DFT results

With r²SCAN, we obtain for a (11-20) slab of CsRhSe<sub>2</sub> [P-3m1] (11.6 Å slab) an E<sub>vac</sub> − E<sub>VBM</sub> of 3.0 eV. With HSE06, we obtain for the (111) surface of Cs2ThI6 [Fm-3m] (film 6.9 angstroms in thickness) an E<sub>vac</sub> − E<sub>VBM</sub> of 6.6 eV. Calculations on a 2D slab of ZrSn<sub>2</sub>S<sub>5</sub>Se [Cm] (layer count 1) with HISS yield an E<sub>vac</sub> − E<sub>VBM</sub> of 7.2 eV. With revTPSS, we obtain for the (100) surface of YNbIr2Sb2 [Pmn21] (8.9 Å film) an E<sub>vac</sub> − E<sub>VBM</sub> of 4.0 eV. Calculations on a (11-20) slab of TlCdSbBr<sub>6</sub> [P312] (3.6 Å slab) with r²SCAN yield an E<sub>vac</sub> − E<sub>VBM</sub> of 6.6 eV. With HISS, we obtain for a (100) slab of Hg<sub>2</sub>ZnS<sub>3</sub> [Cmc2<sub>1</sub>] (6.0 Å slab) an E<sub>vac</sub> − E<sub>VBM</sub> of 6.7 eV. Calculations on a sheet of SiSe [Cmc21] (3 layers) with HISS yield an E<sub>vac</sub> − E<sub>VBM</sub> of 5.4 eV. With HSEsol+SOC, we obtain for a (010) slab of ScBiO<sub>3</sub> [P2<sub>1</sub>/c] (11.1 Å slab) an E<sub>vac</sub> − E<sub>VBM</sub> of 6.3 eV. Calculations on a (100) slab of Ga<sub>2</sub>AlAs<sub>3</sub> [C2] (6.0 Å slab) with GGA-PBEsol yield an E<sub>vac</sub> − E<sub>VBM</sub> of 5.1 eV. Calculations on a (001) slab of K<sub>2</sub>TiBr<sub>4</sub>I<sub>2</sub> [C2/m] (6.2 Å slab) with TPSS yield an E<sub>vac</sub> − E<sub>VBM</sub> of 6.0 eV. With HSE06, we obtain for a 2D slab of WMoTe<sub>4</sub> [Cmm2] (2-layer) an E<sub>vac</sub> − E<sub>VBM</sub> of 5.1 eV. Calculations on a (100) slab of Cd<sub>3</sub>Hg<sub>2</sub>S<sub>3</sub>Se<sub>2</sub> [C2] (14.1 Å slab) with GGA-PBEsol yield an E<sub>vac</sub> − E<sub>VBM</sub> of 5.9 eV. With HSE06, we obtain for a (110) slab of MgZrNi<sub>2</sub>Bi<sub>2</sub> [I-42d] (8.7 Å slab) an E<sub>vac</sub> − E<sub>VBM</sub> of 4.0 eV. Calculations on the (11-20) surface of FrLuS2 [P63/mmc] (7.9 Å film) with r²SCAN yield an E<sub>vac</sub> − E<sub>VBM</sub> of 4.3 eV. With PBEsol+D3(BJ), we obtain for a (001) slab of trirutile-type MgBi<sub>2</sub>O<sub>6</sub> (14.7 Å slab) an E<sub>vac</sub> − E<sub>VBM</sub> of 6.6 eV. With r2SCAN+SOC, we obtain for a (010) slab of Sc<sub>2</sub>GaAlN<sub>4</sub> [C2/m] (7.7 Å slab) an E<sub>vac</sub> − E<sub>VBM</sub> of 4.0 eV. Calculations on a slab cut parallel to the (110) plane of Cd<sub>2</sub>ZnSe<sub>3</sub> (~8 Å thick ({21-30} of the parent hexagonal lattice)) with vdW-DF2 yield an E<sub>vac</sub> − E<sub>VBM</sub> of 6.1 eV. Calculations on a (100) slab of La<sub>2</sub>GeS<sub>5</sub> [Pbam] (3.9 Å slab) with r2SCAN+rVV10 yield an E<sub>vac</sub> − E<sub>VBM</sub> of 6.2 eV. Calculations on a 2D slab of HfTeHI [R3m] (2-layer) with HISS+SOC (remark: doubtful) yield an E<sub>vac</sub> − E<sub>VBM</sub> of 3.3 eV. With HSE06, we obtain for a (11-20) slab of MgCu<sub>2</sub>Se<sub>2</sub> [R-3m] (11.7 Å slab) an E<sub>vac</sub> − E<sub>VBM</sub> of 5.5 eV. Calculations on a (11-20) slab of HgZn<sub>3</sub>S<sub>3</sub>Se [R3m] (3.9 Å slab) with GGA-PBEsol yield an E<sub>vac</sub> − E<sub>VBM</sub> of 5.9 eV. With rVV10, we obtain for a 2D slab of gamma-InSe (layer count 1) an E<sub>vac</sub> − E<sub>VBM</sub> of 6.1 eV. With LDA, we obtain for the (010) surface of Sn3Ge2Si [Cm] (8.6 Å film, hydrogen-capped) an E<sub>vac</sub> − E<sub>VBM</sub> of 4.7 eV. With LDA, we obtain for a (010) slab of MgCdHgTe<sub>3</sub> [Cm] (4.6 Å slab) an E<sub>vac</sub> − E<sub>VBM</sub> of 5.6 eV.